DFT results

PBEsol on r2SCAN+rVV10 geometries predicts that a free-standing (100) film of 6 cation layers cut from β (C2/m) Ga2O3 (indexed on a 12.2 × 3.0 × 5.8 Å cell, 2×1 cell, bare, doped with 1 Sc for Ga per 35 Å² cell, dopants in the outermost cation layer) (remark: not checked against measurements) has a solution energy (taking up bixbyite Sc2O3 and giving off β-Ga2O3) of 0.155 eV per Sc and a vacuum-level step change ΔΔE_vac (doped minus undoped, dopant side minus opposite side) of -0.31 eV.